Ba₆SiGeO₁₀ (space group I-42m, tetragonal)
functional: PBE
cell volume per atom: 17.6 Å3/atom